Computed values

According to HSE06, a pair made of a vacant O site and a substitutional W impurity at the Hf site in hafnium zirconate in Pc, no. 7 (polar orthorhombic phase, Hf and Zr in alternate (001) planes, charge 0, spin 1, on the O site with 2 Hf and 2 Zr at a mean 2.19 Å, about C1 symmetry, nucleus: W with 6 O at 2.07 to 2.17 Å, part of the defect and with the most spin) (remark: transition-metal guests' couplings missed their lab check; much of the isotropic part may be the PAW potential's error; the PAW potential made test molecules' isotropic parts too large; the orbital term is left out, and may be large; the isotropic part lacks core polarization; in a test radical the isotropic part was over 25% off the all-electron value) has a smallest-magnitude principal value of A(¹⁸³W) of -140 MHz, a ¹⁸³W hyperfine tensor principal value of intermediate magnitude of -156 MHz and a ¹⁸³W principal hyperfine coupling constant of largest magnitude of -166 MHz.